crystal  symmetry  system  functional  theoretical lowest direct bandgap [eV]
BCsH4  F-43m  (110) slab, 12.8 Å thick film  HSE  6.191